Simulation summary

M06-SX run on ordered Hg0.5Zn0.5Se (R3m, #160) finished: volume = 26 Å³/atom